CsLaTe2 [R-3m], (11-20) slab, thickness t = 14.1 Å by DFT (r2SCAN) => electron affinity χ 2.47 eV
Ba4O3 [P-43m] by DFT-PBEsol => volume 30.6 Å^3/atom
Y4Zn2SnSiN8 [Cm] by DFT-PBEsol (remark: doubtful: the cell and its end members may not have kept one structure) => E_mix (ref. Y2ZnSnN4 and Y2ZnSiN4, both Pm) -2.777 meV per atom
Mg3RuPd2Sn3 [P-62m], Ge substituting for Sn, 1 in 9 by r²SCAN+rVV10 => D(E) averaged from about 0.4 eV below to about 0.4 eV above E_F 0.400 states/eV per atom
CaY2Cu6 [P6/mmm], (10-10) slab, thickness t = 6.3 Å by SG4 => work function Φ 3.60 eV
MgGaNO [Pca2_1], (1 0 0) slab, thickness t = 5.6 Å by MACE-MPA-0+D3(BJ) (machine-learned potential) => surface formation energy 1.67 J/m^2
PdAu3Ag5Sn3 [P3m1], V(Ag)^{×} (site 3 of 5), simulation box of 48 atoms by GAM => D(E) averaged from about 0.4 eV below to about 0.4 eV above E_F 0.340 states/eV per atom
CuAuF5 [C2/c], V(F)^{×} (next to 1 Au), relative to the pure elements, supercell of 28 atoms by hybrid DFT (HSE06) (remark: doubtful: it includes the strain energy of another functional's geometry) => formation enthalpy 2.03 eV
Sc14Hf14Ir19Pd2 [P1], two dopants in close proximity by SevenNet-0 (machine-learned potential) (remark: doubtful: the cells may differ in a second way, such as a distortion that only some of them made, so their differences needn't come from the stated change) => pair interaction energy E_int (negative values indicate attraction) -0.090 eV
Pt3PdSe8 [R-3m] by optB86b-vdW (remark: doubtful: it includes the strain energy of another functional's geometry) => enthalpy of formation -0.32 eV/atom
Co3AgCu3 [R3m] by DFT-PBEsol => volume 11.8 Å^3/atom
In2NP [Cm], V(In)^{×} (site 1 of 6), relative to the pure elements, supercell of 36 atoms by mBEEF (remark: doubtful: it includes the strain energy of another functional's geometry) => formation enthalpy 3.75 eV
Li2Al2SeS3 [C2] by PBEsol0 (remark: doubtful: it includes the strain energy of another functional's geometry) => E_mix (ref. LiAlS2 and LiAlSe2, both I-42d) 3.474 meV per atom
PtNiPb2O6 [R3], neutral O vacancy (site 2 of 2), 40-atom cell by DFT (r2SCAN) (remark: not the ground state) => D(E) averaged from about 0.4 eV below to about 0.4 eV above E_F 0.224 states/eV per atom, spin polarization near the Fermi level -4.87 %, net spin magnetization integrated over the cell 7.852 μ_B, maximum local spin moment 1.637 μ_B
ordered GaP0.2Sb0.8 [Imm2], (1 0 0) slab, thickness t = 8.5 Å by MGGAC => ionization potential (IP) 5.34 eV
Sc4Rh2CoPd [R-3m] by PET-OMat-S (machine-learned potential) => enthalpy of formation -0.80 eV/atom
Zr3Co2Ga4 [P-6] by DFT (LDA) => D(E) averaged from about 0.4 eV below to about 0.4 eV above E_F 0.578 states/eV per atom
ordered MoS0.6Se1.4 [Cm] by rVV10 (remark: doubtful) => conduction-band effective mass 0.68 m_e
Y2PtTe [R-3m] by PET-MAD-S 1.6 (machine-learned potential) => incompressibility 64 GPa
Lu4Te3SO3 [C2] by DFT (r2SCAN) => directional harmonic mean hole mass ⟨1/m_h*⟩⁻¹ 0.088 m_e
MgRuNiGa [F-43m], (1 1 0) slab, thickness t = 8.4 Å by hybrid DFT (HSE06) => calculated bandgap energy 0.00 eV
LaAgOSe [P4/nmm], (1 0 0) slab, thickness t = 10.2 Å by HISS+SOC => ionization potential (IP) 4.29 eV
CoAu2CuSn4 [P3m1], neutral Au vacancy (next to 1 Au, 1 Cu and 6 Sn), 32-atom cell, from the pure elements by PET-OMat-S (machine-learned potential) => formation enthalpy 0.92 eV
Y2CuAl7 [P4mm], V(Al)^{×} (site 2 of 5), simulation box of 30 atoms by DFT (r2SCAN) => mean outward relaxation of the nearest neighbours around the defect -0.197 Å, maximum atomic displacement in the host lattice 0.424 Å
TiNb3C2As2 [P3m1], (11-20) slab, thickness t = 4.9 Å by hybrid DFT (HSE06) => work function Φ 4.13 eV
NbFe2 [Fd-3m], neutral Nb-on-Fe antisite, 24-atom cell by DFT-PBEsol => D(E) averaged from about 0.4 eV below to about 0.4 eV above E_F 1.325 states/eV per atom, spin polarization near the Fermi level -5.38 %, net spin magnetization integrated over the cell 9.998 μ_B, maximum local spin moment 0.938 μ_B
FePtNi2 [I4/mmm] by DFT-PBEsol => enthalpy of formation -0.13 eV/atom
Ba2YTaO6 [I4/m] by DFT (r2SCAN) => cell parameter a 5.965 Å, c 8.481 Å
pyrochlore Y2Ir2O7 by DFT-PBEsol => cell parameter a 10.11 Å, theoretical density 8.669 g/cm^3, mean nearest-neighbor separation 2.046 Å, mean bond length at the Y site for 8-fold coordination 2.370 Å [observed: a = 10.245 Å (pyrochlore, polycrystal, 298 K, powder XRD Rietveld)]
CuAlSSe [Cc], (0 1 0) slab, thickness t = 3.8 Å by HISS => calculated minimum direct energy gap 4.200 eV
Hf2Se3 [C2/c], (0 1 0) slab, thickness t = 5.6 Å by DFT (LDA) (remark: doubtful: it includes the strain energy of another functional's geometry) => surface formation energy 0.94 J/m^2
UCdO4 [Cmmm], (0 1 0) slab, thickness t = 10.6 Å by DFT-PBEsol => electron affinity χ 4.87 eV